Simulation summary

## Sn3S2Se4 [R3], sheet, 1 layer
PBE+D3(BJ) results
E_form: -0.33 eV/atom

## alpha-NaS [P-62m]
PBE+D3(BJ) results
remark: doubtful: it includes the strain energy of another functional's geometry
E_form: -0.97 eV/atom
measured: formation enthalpy -94.9 kcal/mol for Na2S2 (298 K)

## Pd4TeS7 [R3]
PET-OMat-S (machine-learned potential) results
E_form: -0.21 eV/atom

## Sc2In2AlGaN6 [No. 6]
DFT (PBEsol) results
remark: doubtful: it includes the strain energy of another functional's geometry
E_form: -1.02 eV/atom

## Mo3PtSSe4Te3 [No. 6]
MACE-MPA-0 (machine-learned potential) results
remark: doubtful: it includes the strain energy of another functional's geometry
E_form: -0.40 eV/atom

## CoNiAl2 [P4/mmm]
DFT (PBEsol) results
E_form: -0.64 eV/atom

## Bi2Sb2SeTe5 [C2/m], sheet, 1 layer
PET-MAD-S 1.6+D3(BJ) (machine-learned potential) results
E_form: -0.18 eV/atom

## Si2P2O [No. 36]
SevenNet-0 (machine-learned potential) results
E_form: -0.76 eV/atom